clean β-Ga2O3(010) slab, C atom (bonded to H and 2 C) of intact adsorbed hexafluoroacetylacetone (enol), areal coverage of 0.73 per square nanometer / PBEsol ΔSCF on r2SCAN+rVV10 geometries (remark: not checked against measurements; the surface is metastable, as it has a lower form; at best metastable, as a reacted form is lower; a bond of the surface opens) / ΔBE(C 1s) vs. C bonded to H and 2 C in Hhfac(g): -1.02 eV
4H-SiC, C-on-Si antisite defect paired with F incorporated on the C sublattice, 4H polytype, charge -3, on the Si site with 4 C at 1.89 to 1.90 Å, atom: C with 3 Si at 1.76 to 1.77 Å, 2.4 Å from the defect / r2SCAN ΔSCF (remark: such values missed their lab check) / C 1s core-level shift relative to the same site in the perfect crystal: -3.28 eV / C 1s core-level binding energy shift relative to the average over C sites in the perfect crystal: -3.25 eV / initial-state C 1s binding-energy shift with respect to the corresponding site in the pristine crystal: -3.08 eV / final-state term of the C 1s CLS (referenced to the equivalent site in the defect-free bulk): -0.20 eV
clean amorphous Al2O3, C atom (bonded to 3 H and In; one of 2 alike) of intact adsorbed InMe3, areal coverage of 0.90 per square nanometer / PBEsol ΔSCF on r2SCAN+rVV10 geometries (remark: not checked against measurements; one small patch, and a learned potential made the glass; partly dissociated, with a bond stretched by over 18%; at best metastable, as a reacted form is lower) / ΔBE(C 1s) vs. C bonded to 3 H and In in InMe3(g): 0.17 eV
clean Cu2O(111), C atom (bonded to 3 H and C) of intact adsorbed EtOH, areal coverage of 0.81 per square nanometer / r2SCAN ΔSCF on r2SCAN+rVV10 geometries (remark: not checked against measurements; another termination may be more stable; the surface is metastable, as it has a lower form; includes a rearrangement of the slab) / C 1s chemical shift relative to C bonded to 3 H and C in gas-phase EtOH: -0.38 eV / initial-state part of the C 1s shift (relative to C bonded to 3 H and C in gaseous EtOH): 1.28 eV / final-state (screening) part of the C 1s shift (relative to C bonded to 3 H and C in gaseous EtOH): -1.66 eV
SiO2 on (1-100) 4H-SiC, C atom (bonded to 4 Si at 1.82 to 2.00 Å; 2.0 Å from the defect's centre; 0.3 Å into the 4H-SiC from the interface) at a Si dangling bond (backed by three C) (charge -1; at the interface) in a stack / r2SCAN ΔSCF on HSE06 geometries (remark: atoms' shifts narrowly missed their lab check; one small model of the interface) / C 1s CLS vs. the mean BE inside defect-free 4H-SiC: -0.85 eV
amorphous SiO2 with 4.1 F per nm², C atom (bonded to 3 H and N; one of 4 alike) of intact adsorbed Mo(NtBu)2(NMe2)2, coverage 0.69 per nm² / PBEsol ΔSCF on r2SCAN+rVV10 geometries (remark: not checked against measurements; one small patch, and a learned potential made the glass; the surface is metastable, as it has a lower form) / C 1s ΔEB vs. gas-phase Mo(NtBu)2(NMe2)2 C bonded to 3 H and N: 0.47 eV
adsorbate-free Pt(111), C atom (in CH3; bonded to 3 H, and to Pt of the surface) of the adsorbed product of the step InMe3 → InMe2* + Me*, areal coverage of 0.94 per square nanometer / RPBE ΔSCF on r2SCAN+rVV10 geometries (remark: not checked against measurements; the program warned about the relaxation's electronic state; the product may have lower forms) / ΔBE(C 1s) vs. C bonded to 3 H and In in InMe3(g) (adsorbate-free surface work function added): -0.71 eV
(0001) surface of β-Si3N4 with OH and NH coverages of 6.0 and 6.0 nm⁻², C atom (bonded to 3 H and C; 2.7 Å above the adsorbate-free surface's top heavy atom) of intact adsorbed GaEt3, areal coverage of 0.67 per square nanometer / r2SCAN ΔSCF on r2SCAN+rVV10 geometries (remark: not checked against measurements; the surface is metastable, as it has a lower form) / ΔEB(C 1s) relative to C bound to 3 H and C in the free Ga(C2H5)3 molecule: -1.03 eV / initial-state part of the C 1s shift (relative to C bonded to 3 H and C in gaseous GaEt3): -0.17 eV / screening contribution to the C 1s CLS vs. C bonded to 3 H and C in gas-phase triethylgallium: -0.86 eV
clean AlN(10-10), C atom (in C4H12N2Sn; bonded to 3 H and N; C-N 1.47 Å; one of 2 alike) of reacted Sn(NMe2)4 (split into C4H12N2Sn (on Al and N), C2H6N (on Al and N) and C2H6N (on Al)), areal coverage of 0.59 per square nanometer / PBEsol ΔSCF on r2SCAN+rVV10 geometries (remark: not checked against measurements; other products may be lower) / C 1s CLS w.r.t. C coordinated to 3 H and 1 N in a free Sn(NMe2)4 molecule: -0.66 eV
hydroxylated monoclinic HfO2 (001) facet with 7.6 μ-OH groups per nm², C atom (bonded to H and 2 C; one of 3 alike) of intact adsorbed HfCp(NMe2)3, areal coverage of 0.95 per square nanometer / r2SCAN ΔSCF on r2SCAN+rVV10 geometries (remark: not checked against measurements; partly dissociated, with a bond stretched by over 18%; at best metastable, as a reacted form is lower) / C 1s chemical shift ΔEb against C with H, 2 C and Hf neighbours in HfCp(NMe2)3 vapour: -1.50 eV / initial-state part of the C 1s shift (relative to C bonded to H, 2 C and Hf in gaseous HfCp(NMe2)3): -0.34 eV / ΔBE_fs(C 1s) relative to C bonded to H, 2 C and Hf in gas-phase HfCp(NMe2)3: -1.16 eV
H-terminated Si0.5Ge0.5(100)-(2×1) (one H per dimer atom), C atom (in C4H10AlO; bonded to 3 H and Al) of the adsorbed product of the step Si-H* + AlMe2(OiPr) → Si-AlMe(OiPr)* + CH4, areal coverage of 0.82 per square nanometer / PBEsol ΔSCF on r2SCAN+rVV10 geometries (remark: not checked against measurements; one random arrangement of the alloy; the product may have lower forms) / ΔBE(C 1s) vs. C bonded to 3 H and Al in AlMe2(OiPr)(g): -1.30 eV
bare Al(111), C atom (bonded to 2 O, and to Al of the surface) of intact adsorbed CO2, coverage 0.91 per nm² / r2SCAN ΔSCF on r2SCAN+rVV10 geometries (remark: not checked against measurements; at best metastable, as a reacted form is lower) / EB(C 1s) + Φ(adsorbate-free surface) − EB(C 1s of C bonded to 2 O in gas-phase CO2): -7.63 eV / C 1s binding-energy shift excluding final-state relaxation, with the pre-adsorption surface work function added (reference: C bonded to 2 O in gas-phase CO2): -1.43 eV / final-state (FS) term of the C 1s CLS (ref. C bound to 2 O in CO2 gas, adsorbate-free surface WF added): -6.20 eV
hydroxyl-terminated hexagonal La2O3(0001) with a surface OH density of 10.0 nm⁻², C atom (in C12H29N3Ta; bonded to 2 H, N and C; 2.4 Å above the adsorbate-free surface's top heavy atom; one of 3 alike) of the adsorbed product of the step O-H* + Ta(NtBu)(NEt2)3 → O-Ta(NtBu)(NEt2)2* + HNEt2, areal coverage of 0.83 per square nanometer / HSE06 ΔSCF on r2SCAN+rVV10 geometries (remark: not checked against measurements; one of several forms of this termination; the surface is metastable, as it has a lower form; the product may have lower forms; a little less sure, as it converged slowly) / core-level C 1s binding-energy shift (relative to C bonded to 2 H, N and C in gaseous Ta(NtBu)(NEt2)3, a mean over 6 such atoms): -1.38 eV
clean InP(110), C atom (in C6H18N3Sn; bonded to 3 H and N; C-N 1.45 Å; one of 4 alike) of reacted Sn(NMe2)4 (split into C6H18N3Sn (on In) and C2H6N (on P)), areal coverage of 0.68 per square nanometer / PBEsol ΔSCF on r2SCAN+rVV10 geometries (remark: not checked against measurements; other products may be lower) / C 1s CLS w.r.t. C coordinated to 3 H and 1 N in a free Sn(NMe2)4 molecule: -0.67 eV
Si(100)-(2×1):Cl with Cl–Si–Si–Cl dimers, C atom (in C6H18AlN3; bonded to 3 H and N; C-N 1.44 Å; one of 4 alike) of reacted Al(NMe2)3 (turned into C6H18AlClN3 (with Cl from the slab, on Si)), areal coverage of 0.85 per square nanometer / HSE06 ΔSCF on r2SCAN+rVV10 geometries (remark: not checked against measurements; other products may be lower) / binding-energy shift of the C 1s photoelectron peak relative to C attached to 3 H and one N in gaseous tris(dimethylamino)alane: -1.14 eV
adsorbate-free W(110), C atom (bonded to H, 2 C and Ru; C-C 1.44 to 1.51 Å, C-Ru 2.15 Å; one of 2 alike) of intact adsorbed (benzene)(1,3-cyclohexadiene)ruthenium, areal coverage of 0.88 per square nanometer / PBEsol ΔSCF on r2SCAN+rVV10 geometries (remark: not checked against measurements; partly dissociated, with a bond stretched by over 18%) / core-level C 1s binding-energy shift (relative to C bonded to H, 2 C and Ru in gaseous Ru(C6H6)(chd), a weighted mean over 7 such atoms, after adding the adsorbate-free surface's work function): -0.97 eV